First-principles data

gas-phase reaction Ir(Me-amd)(CO) + CH$_{3}$OH → IrH(Me-amd)(CH$_{3}$O)(CO), Me-amd: N,N'-dimethylacetamidinate
functional: transition-state theory with Eckart tunneling on ωB97M-V//ωB97X-D3(BJ)
remark: this method missed its lab check on rates; overstated, as the saddle lies below the reactants; may be far slower at low pressure
log10 of the per-collision reaction probability at 100 °C in the high-pressure limit: -0.6
log10 of the per-collision reaction probability at 200 °C in the high-pressure limit: -1.6
log10 of the per-collision reaction probability at 300 °C in the high-pressure limit: -2.4
log10 of the per-collision reaction probability at 400 °C in the high-pressure limit: -2.8